First-principles data

triclinic C26H8Br2F14N2O4 (P-1, #2) / HSE06+D3 (remark: doubtful) / hole conductivity effective mass (directional harmonic mean): 4.907 m_0
NiAs-type MgTe (P63/mmc, #194), ε_[1-100] = -0.5%, uniaxial / GLLB-SC / hole conductivity effective mass (directional harmonic mean): 0.369 m_0
tetragonal Bi2OS2 (P4/nmm, #129) / DFT (LDA) / hole conductivity effective mass (directional harmonic mean): 0.223 m_0
cubic rubidium silver rhodium fluoride (Rb2AgRhF6) (Fm-3m, #225) / DFT-r2SCAN (remark: doubtful) / hole conductivity effective mass (directional harmonic mean): 5.828 m_0